Calculated properties

compound  symmetry  functional  result
La2MgCSb  P4/mmm  r²SCAN  formation energy -0.65 eV per atom
AuIrZr₂  P4/mmm, #123  r²SCAN  magnetic moment 0.11 μB per atom
NaYbB₄H₁₆  C2/c, #15  r²SCAN  electrons per atom (filled shells, Yb 5d) 1.8; band centre from the valence band top (filled shells, Yb 5d) -2.70 eV; electrons per atom (filled shells, Yb 4f) 13.1; band centre from the valence band top (filled shells, Yb 4f) -1.36 eV; electrons per atom (filled shells, B 2p) 2.7; band centre from the valence band top (filled shells, B 2p) -1.49 eV
PuLi₂O₄  Pnma, #62  r²SCAN  magnetisation 0.29 T
ZnPt₃B  R-3m, #166  r²SCAN  volume 14.2 Å³ per atom
Ra2ScO3Cl  P4/nmm  r²SCAN  mean Bader basin volume (Ra) 27.2 Å³; mean Bader basin volume (Sc) 9.1 Å³; mean Bader basin volume (O) 15.4 Å³; mean Bader basin volume (Cl) 30.2 Å³
Fe₂UP₂  I4/mmm, #139  r²SCAN  calculated band gap with spin-orbit coupling 0.00 eV
Ag₆BaF₁₂  R-3m, #166  r²SCAN  electron mass (in the ab plane) 1.2 m_e; electron mass (along c) 41 m_e
Ag₃Mg₄  R-3, #148  r²SCAN  mean Bader basin volume (Mg) 7.0 Å³; mean Bader basin volume (Ag) 33.9 Å³
MoLi₂Br₆  R-3, #148  r2SCAN+U+rVV10  site moments (Mo) 1.65 μB
CaZr2Ir3  P4/mmm  r²SCAN  states at the Fermi level per eV per atom of its element (Ca 3d) 0.18; states at the Fermi level per eV per atom of its element (Zr 4d) 0.40; states at the Fermi level per eV per atom of its element (Ir 5d) 0.51
Ni3Rh3Ga  R-3  r²SCAN  field gradient Vzz (Ga) 2.15 ×10²¹ V/m²; field gradient's asymmetry (Ga) 0.00; quadrupole coupling size (Ga) 8.87 MHz; highest NQR line (Ga) 4.44 MHz
Al₄NiCoY₂  Amm2, #38  r²SCAN  elastic constant (C44) 45.0 GPa; elastic constant (C55) 64.2 GPa; elastic constant (C66) 101 GPa
Zn₂Pd₃Sr₂  C2/m, #12  r²SCAN  resistivity times mean free path along worst axis 23.2 ×10⁻¹⁶ Ω m²
V₂Sc₂O₇  C2/m, #12  r2SCAN+U  electron effective mass 2.10 electron masses
Mg8RhPd2  C2/m  r²SCAN  interband ε2 (3 eV) 6.9; interband ε2 (5 eV) 3.2
Lu₂Ge₂O₇  C2/m, #12  r2SCAN with spin–orbit coupling  r2SCAN gap with the coupling 4.41 eV
Ca2H3B5O11  C2  HSE06  calculated band gap 7.37 eV
La2PtAuGe4  Amm2  r²SCAN  permittivity at 633 nm (ε1) 1.1; permittivity at 633 nm (ε2) 17
SrRuAs2  P4/nmm  r²SCAN  resistivity times mean free path along worst axis 502 ×10⁻¹⁶ Ω m²
VAg₃S₄  P-43m, #215  HSE06  calculated least direct gap 1.97 eV; calculated band gap with spin-orbit coupling 1.71 eV
NpAg₂Li₃S₆  C2/m, #12  r²SCAN  band centre from the Fermi level (filled shells, S 3p) -2.76 eV
Al₂InLa₂  P4/mbm, #127  r²SCAN  reflectance (450 nm) 58 %; reflectance (550 nm) 59 %; reflectance (633 nm) 61 %; reflectance (650 nm) 61 %
RbCu3Se2  P-3m1  r2SCAN+rVV10 shifted to the HSE06 gap  refractive index at 589 nm (across c) 2.72; refractive index at 589 nm (along c) 2.27